Crystal & Space group & Functional & Remark & Mixing energy relative to RuCo4Ga3 and RuCo4In3 in the P4/mmm structure [meV per atom] \\
\hline
RuCo4InGa2 & I4/mmm, #139 & PET-OMat-S (machine-learned potential) & doubtful: the cell and its end members may not have kept one structure & 36.69 \\